Computed values

formula, space group, system, functional, remark, result
rhombohedral KInH, R-3m, "Na at the K position (Na_K), 1 of 8 replaced", PET-MAD-S 1.6 (machine-learned potential), -, substitutional energy 0.38 eV
(100)-oriented orthorhombic MgRuGa surface, Amm2, film 6.3 angstroms in thickness, HSE06, -, theoretical band gap 0.00 eV
monoclinic Rb2Na2Cd2Te3Se, Pm, -, SevenNet-0 (machine-learned potential), -, polycrystalline shear modulus in the Voigt-Reuss-Hill approximation 4.42 GPa; VRH Young's modulus 11.62 GPa; highest Γ-point phonon frequency of the simulation cell 165.7 1/cm; ν_VRH 0.315; longitudinal sound speed in the polycrystalline material 1.988 km s⁻¹; transverse sound velocity v_t of the polycrystalline aggregate 1.033 km s⁻¹
monoclinic La4Fe4Si5Ge3, Cm, -, PBEsol, -, formation energy per atom -0.70 eV/atom
tetragonal Hf3Fe2In, P4/mmm, "neutral Hf self-interstitial (Hf_i), vs. pure elements, 24 atoms/cell", PBEsol, -, formation energy E_f 6.52 eV
Cr2WMoN4, P-6m2, "(11-20) surface, 7.0 Å film", PBEsol, doubtful, DOS within ~0.2 eV of E_F 0.565 states/eV per atom; spin polarization around the Fermi energy -9.00 %; max. atomic spin moment m_s 1.543 Bohr magnetons
Ca3MgS3O, Amm2, -, HSE06, -, theoretical band gap 3.95 eV
orthorhombic Zr10Ti2PdIn3, Pmm2, dopants on mutually distant sites, HSE06, -, DOS within ~0.4 eV of E_F 0.842 states/eV per atom
Ta4Mo, -, "(100) thin film, thickness ≈ 11 Å, indexed as {210} in the underlying cubic cell, Nb substituted for the outermost Ta", vdW-DF2, -, theoretical band gap 0.00 eV
monoclinic In6Ga2As7Sb, Cm, "neutral antisite Sb on the In sublattice (Sb_In) (site 3 of 6), 48-atom supercell", r2SCAN0, "doubtful: the moment doesn't fit the electron count, so bands are partly filled on this k-mesh", theoretical E_gap (HOMO-LUMO) 0.000 eV; net spin magnetic moment per cell 1 Bohr magnetons; max. atomic spin moment m_s 0.086 Bohr magnetons
hexagonal Hf6NiSe2, P-62m, -, r2SCAN-L, -, DOS within ~0.2 eV of E_F 0.527 states/eV per atom
tetragonal Yb2FeS4, I4_1/amd, -, SOGGA, 4f moments left out, DOS within ~0.4 eV of E_F 0.512 states/eV per atom; spin polarization around the Fermi energy -96.52 %; max. atomic spin moment m_s 3.197 Bohr magnetons
trigonal NbW4AlN6, P3m1, -, HSE06, -, DOS within ~0.4 eV of E_F 0.500 states/eV per atom
orthorhombic MnZnSnSe4, Imma, "Al at the Zn position (Al_Zn), 1 of 4 replaced", HSE12s, -, net spin magnetic moment per cell 19.54 Bohr magnetons; max. atomic spin moment m_s 4.628 Bohr magnetons
tetragonal Ti4IrRh, P4/mmm, "neutral antisite Rh on the Ir sublattice (Rh_Ir), 24-atom supercell", v2-sregTM, -, DOS within ~0.4 eV of E_F 0.585 states/eV per atom
CaLaZnIn, F-43m, "(110) surface, 8.0 Å film", HISS, doubtful: it includes the strain energy of another functional's geometry, surface formation energy 0.80 J/m²
ZnO2, Pa-3, "Pb substituting for Zn, 1 in 16", PBEsol, -, substitutional energy 1.84 eV
tetragonal Ca2RuNiGe2, P-4m2, "Co at the Ru position (Co_Ru), 1 of 4 replaced", vdW-DF2, doubtful: it includes the strain energy of another functional's geometry, substitutional energy 0.20 eV
rhombohedral Y3In3ZrTe8, R-3m, "As at the Te position (As_Te) (6-fold site), x_As = 12.5%", HSE06, -, theoretical E_gap (HOMO-LUMO) 0.000 eV
orthorhombic Al4InP2Sb3, Imm2, -, PET-OMat-S (machine-learned potential), -, "polycrystalline shear modulus in the Voigt-Reuss-Hill approximation 30.86 GPa; VRH Young's modulus 78.18 GPa; highest Γ-point phonon frequency of the simulation cell 404.1 1/cm; mixing energy relative to In5P2Sb3 and Al5P2Sb3 in the Imm2 structure 13.22 meV/atom; ν_VRH 0.267; hardness (Vickers, empirical estimate) 4.660 GPa"
(001)-oriented monoclinic GaTaO4 surface, C2/m, film 19.1 angstroms in thickness, SOGGA, -, conduction band minimum below the vacuum level 3.26 eV
Cu2InGaO4, Imm2, "P substituting for O (site 4 of 4), 1 in 16", r2SCAN, -, substitutional energy 5.23 eV
Hf3Te2, I4/mmm, "sheet, 1 layer", vdW-DF3-opt2, -, formation energy per atom -0.52 eV/atom
monoclinic ZnBi2F8, C2/m, -, r2SCAN, -, harmonic mean of the directional hole effective masses 1.443 m0